Q: What does HSE06 give for a (0001) slab of hexagonal intermetallic Mg₄Zn₃ (P6₃/m) (9.2 Å slab)?
A: The WF is 3.86 eV.

Q: What does HSE06 give for tetragonal InSb₂O₄Cl (P4/mmm)?
A: The median optical transition energy is 7.076 eV.

Q: What does MACE-MPA-0 (machine-learned potential) give for monoclinic ScNbO₄ (scandium niobate) (C2/c)?
A: The atomic volume is 11.5 Å³ per atom.

Q: What does r²SCAN give for a (010) slab of orthorhombic zirconium tantalum carbide (ZrTa₅C₆) (Cmmm) (6.7 Å slab)?
A: The electronic density of states near the Fermi level (within about 0.2 eV) is 0.327 states/eV per atom.

Q: What does r²SCAN give for a neutral Zr interstitial in MgZr3C2 (P63/mmc) (36-atom cell)?
A: The electronic density of states near the Fermi level (within about 0.4 eV) is 0.446 states/eV per atom.

Q: What does rev-vdW-DF2 give for a sheet of Ag2TeCl6 (R-3) (1 layer) (remark: doubtful)?
A: The m_h* (harmonic average over directions) is 2.397 m_0.

Q: What does r²SCAN give for the point defect P_O (4-fold site) in monoclinic LuTaO₄ (lutetium tantalate) (P2/c) (sublattice concentration 1/16)?
A: The cell spin magnetic moment is 1 Bohr magnetons and the maximum local spin moment is 0.468 Bohr magnetons.

Task: estimate the PET-OMat-S+D3(BJ) (machine-learned potential) result for monoclinic strontium uranium copper sulfide (Sr₂UCu₂S₅) (C2/m).
Answer: atomic volume 20.7 Å³ per atom

Task: estimate the PBEsol result for a (100) slab of D022 VPt₃ (I4/mmm) (3.8 Å slab).
Answer: surface energy σ 2.52 J/m²

Q: What does PET-MAD-S 1.6 (machine-learned potential) give for rhombohedral intermetallic La₂PtPd (R3̄m)?
A: The enthalpy of formation is -1.00 eV per atom.

Task: estimate the PBEsol result for the point defect Pb_Ag (4-fold site) in tetragonal Ag₆GeSO₈ (I4₁/amd) (sublattice concentration 1/12).
Answer: ΔE_sub -1.60 eV

Task: estimate the PBEsol result for the point defect Zn_Ga (next to 1 In, 2 S and 1 Se) in a sheet of In₃Ga₃SSe₅ (sublattice concentration 1/9).
Answer: theoretical largest energy gap near the Fermi level 1.246 eV and theoretical HOMO-LUMO energy gap ΔE_HL 0.131 eV